Task: estimate the DFT (PBEsol) result for $\mathrm{Fe_{Ni}}$ (site 1 of 5) in MoMnNi$_{14}$ in P4/mmm (1 out of 28).
Answer: substitution energy -0.34 eV

Task: estimate the PET-OMAD-S (machine-learned potential) result for the (001) facet of Au$_{4}$Cu$_{4}$Sn in I4/m (6.5 Å thick film).
Answer: surface energy γ 1.09 J/m²

Q: What does BLYP give for $\mathrm{Pb_{V}}$ (site 1 of 2) in V$_{2}$CrGaO$_{6}$ in R3 (1 out of 8) (remark: doubtful: it includes the strain energy of another functional's geometry)?
A: The substitution energy is 4.96 eV.

Q: What does vdW-DF2 give for the (111) facet of Mg$_{2}$Rh$_{6}$C in Fm-3m (18.1 Å thick film)?
A: The density of electronic states g(E) within roughly 0.2 eV on either side of the Fermi level is 0.784 states/eV per atom.

Task: estimate the DFT-LDA result for the (010) facet of Li$_{2}$TaO$_{3}$ in C2/m (8.8 Å thick film).
Answer: computed E$_{g}$^dir 1.366 eV

Q: What does r²SCAN+SOC give for the (10-10) facet of Ba$_{2}$Ag in P-3m1 (12.3 Å thick film) (remark: doubtful)?
A: The density of electronic states g(E) within roughly 0.2 eV on either side of the Fermi level is 0.991 states/eV per atom.

Task: estimate the DFT (PBEsol) result for ZrTiPd in P4/mmm.
Answer: mean atomic volume 17.5 Å³/atom

Task: estimate the HSE06+D3(BJ) result for Ti$_{3}$Sn$_{12}$S$_{15}$P$_{2}$Se$_{13}$ in Cm (close dopant pair).
Answer: computed maximum bandgap in the neighbourhood of the Fermi energy 0.355 eV and computed HOMO-LUMO gap 0.000 eV